First-principles data

Task: estimate the PBEsol result for trigonal MgCd5SeTe5 (P3m1, no. 156).
Answer: harmonic mean of the directional hole effective masses 0.181 m_e